crystal & case & functional & remark & oxygen-17 quadrupolar coupling C_Q [MHz] \\
\hline
a-InGaZnO$_4$ (low density, 5.24 g/cc) & O atom (bonded to 2 Ga and 1 Zn at 1.82 to 2.03 Å), quenched, defect-free, sample ID 3 & r2SCAN with semicore states & such values missed their lab check; a learned potential made the glass & 4.00 \\